Computed values

crystal, space group, system, functional, remark, result
CdCo₂F₆ (10-10) surface, P-31m, t_film = 9.0 Å, DFT-PBEsol, -, surface energy per unit area 0.69 J/m^2
Sr₂Cu₄GeAs₃, P-4m2, "neutral copper-site vacancy (site 3 of 3), 30-atom host supercell", DFT-r2SCAN, -, electronic density of states near the Fermi level (within about 0.4 eV) 0.330 states/eV per atom
La₃Pd₈Cu, Cm, "neutral palladium-site vacancy (site 1 of 4), 36-atom host supercell", DFT-PBEsol, -, electronic density of states near the Fermi level (within about 0.4 eV) 0.460 states/eV per atom
Sc₃AgRh₂Ge₃, Amm2, -, r2SCAN+SOC, doubtful: the cell and its end members may not have kept one structure, formation energy referenced to the P-62m phases of ScRhGe and ScAgGe 30.53 meV per atom